monoclinic Ca2Ag2ZnNi7 (space group Pm, #6); r2SCAN meta-GGA; mean Zn-site bond distance (CN = 6) 2.479 Å
MgZn3Se4 (space group C2/m); HSE06 hybrid DFT; mean Zn-site bond distance (CN = 6) 2.694 Å
monoclinic Sn4Zn3PbSe2Te6 (space group Pm, #6); DFT (PBEsol); mean Zn-site bond distance (CN = 6) 3.033 Å
monoclinic ordered Zn0.5Hg0.5S0.5Se0.5 (space group P2/m, #10); r2SCAN meta-GGA; mean Zn-site bond distance (CN = 6) 2.724 Å
wolframite-type zinc tungstate; r2SCAN meta-GGA; mean Zn-site bond distance (CN = 6) 2.104 Å
Zn2Ta3O8 (space group C2/m); r2SCAN meta-GGA; mean Zn-site bond distance (CN = 6) 2.256 Å